{"compound": "HfS2", "space_group": "P-3m1, No. 164", "method": "HSE06 hybrid DFT", "calculated least direct gap [eV]": 2.87}
{"compound": "Y3ONSe2", "space_group": "C2/m, No. 12", "method": "HSE06 hybrid DFT", "calculated least direct gap [eV]": 3.04}
{"compound": "Zn2SeS", "space_group": "P-4m2", "method": "HSE06 hybrid DFT", "calculated least direct gap [eV]": 2.76}
{"compound": "TaVO5", "space_group": "Cmcm, No. 63", "method": "HSE06 hybrid DFT", "calculated least direct gap [eV]": 3.74, "calculated band gap with spin-orbit coupling [eV]": 3.66}
{"compound": "Li3Be2I7", "space_group": "C2", "method": "HSE06 hybrid DFT", "calculated least direct gap [eV]": 4.76, "calculated band gap with spin-orbit coupling [eV]": 4.41}
{"compound": "KLuO2", "space_group": "R-3m", "method": "HSE06 hybrid DFT", "calculated least direct gap [eV]": 5.45}
{"compound": "Cd2Cl3", "space_group": "C2/m, No. 12", "method": "HSE06 hybrid DFT", "calculated least direct gap [eV]": 3.82}
{"compound": "TlLaSnCl6", "space_group": "P3, No. 143", "method": "HSE06 hybrid DFT", "calculated least direct gap [eV]": 3.91}
{"compound": "BaNH", "space_group": "I4mm, No. 107", "method": "HSE06 hybrid DFT", "calculated least direct gap [eV]": 2.69}
{"compound": "Rb4Sr2Sb2O", "space_group": "I4/mmm, No. 139", "method": "HSE06 hybrid DFT", "calculated least direct gap [eV]": 1.50}
{"compound": "layered monoclinic GeS2", "method": "HSE06 hybrid DFT", "calculated least direct gap [eV]": 3.47}
{"compound": "InGeBr3", "space_group": "R3c, No. 161", "method": "HSE06 hybrid DFT", "calculated least direct gap [eV]": 1.67}
{"compound": "MgIn2Te3I2", "space_group": "P3m1, No. 156", "method": "HSE06 hybrid DFT", "calculated least direct gap [eV]": 1.56}
{"compound": "KHoTi2O6", "space_group": "Pmn21, No. 31", "method": "HSE06 hybrid DFT", "remark": "4f levels left out", "calculated least direct gap [eV]": 3.91}
{"compound": "beta-P4S5", "method": "HSE06 hybrid DFT", "calculated least direct gap [eV]": 3.17}
{"compound": "CaMgNH", "space_group": "P3m1, No. 156", "method": "HSE06 hybrid DFT", "calculated least direct gap [eV]": 3.52}